Computed values

Compound & Symmetry & Case & Functional & Result \\
\hline
Cu$_2$HgSiTe$_3$Se & No. 8 & substitutional nitrogen impurity at the tellurium site, site 4b, x/a = 0.13, y/b = 0.23, z/c = 0.76 & HSE06 & (0/−1) charge transition level above the VBM 0.02 eV; (0/−1) charge transition level below the CBM 0.68 eV \\
monoclinic gallium oxide & - & hydrogen interstitial defect & HSE06 & (+1/0) charge transition level above the VBM 4.18 eV; (+1/0) charge transition level below the CBM 0.03 eV \\